DFT results

Q: What does PBEsol give for the (001) surface of CoCu2 in I4/mmm (11.0 Å film)?
A: The DOS near E$_F$ (about ±0.2 eV) is 0.923 states/eV per atom, the spin polarization near the Fermi level is -62.33 % and the max. atomic spin moment m$_s$ is 1.561 μB.

Task: estimate the optB88-vdW result for a two-dimensional structure of NbWS$_3$Se in Pm (1 layer).
Answer: DOS near E$_F$ (about ±0.2 eV) 0.464 states/eV per atom

Q: What does r2SCAN give for the (010) facet of Mo$_2$Co$_3$Si$_4$ in Imm2 (11.6 Å film)?
A: The DOS near E$_F$ (about ±0.2 eV) is 0.324 states/eV per atom.

Q: What does HSE06 give for the (100) facet of ordered Ta$_3$W$_{0.5}$Mo$_{0.5}$ in I4/mmm (11.4 Å film) (remark: doubtful)?
A: The DOS near E$_F$ (about ±0.2 eV) is 0.736 states/eV per atom.

Task: estimate the HSE06 result for a (001) slab of Pt$_5$Ni$_4$ (about 8 Å thick ({210} on the underlying cubic axes), with Ir for the outermost Ni).
Answer: DOS near E$_F$ (about ±0.2 eV) 0.591 states/eV per atom, spin polarization near the Fermi level -1.85 % and max. atomic spin moment m$_s$ 1.345 μB

Task: estimate the HSE06 result for the (100) surface of Ag2F5 in C2/c (13.5 Å film).
Answer: DOS near E$_F$ (about ±0.2 eV) 0.344 states/eV per atom

Q: What does HSE06 give for a (110) slab of ScAuAgGa (about 9 Å thick, with Li for the outermost Ag) (remark: doubtful: the average over energy may be far from the value at the Fermi level itself, and can even change the other way)?
A: The DOS near E$_F$ (about ±0.2 eV) is 0.282 states/eV per atom.

Task: estimate the r2SCAN result for the (001) facet of Pt$_2$Ni in I4/mmm (22.0 Å film).
Answer: DOS near E$_F$ (about ±0.2 eV) 0.843 states/eV per atom, spin polarization near the Fermi level -55.35 %, max. atomic spin moment m$_s$ 1.117 μB and atomic orbital magnetic moment (most magnetic element) 0.023 μB

Task: estimate the PBEsol result for the (001) facet of cobalt monogermanide in Pnma (12.1 Å film).
Answer: DOS near E$_F$ (about ±0.2 eV) 0.784 states/eV per atom

Task: estimate the PBEsol result for the (11$\bar{2}$0) facet of Co$_2$Ni$_2$InSb in P$\bar{6}$m2 (4.2 Å film) (remark: not the ground state).
Answer: DOS near E$_F$ (about ±0.2 eV) 1.445 states/eV per atom, spin polarization near the Fermi level -58.14 % and max. atomic spin moment m$_s$ 1.403 μB

Task: estimate the LDA result for the (110) facet of ordered ZrIn$_{0.5}$Al$_{0.5}$ in P4/mmm (8.6 Å film).
Answer: DOS near E$_F$ (about ±0.2 eV) 0.885 states/eV per atom

Q: What does WC give for the (100) facet of CaLa$_4$N$_4$ in I4/m (8.2 Å film)?
A: The DOS near E$_F$ (about ±0.2 eV) is 0.442 states/eV per atom.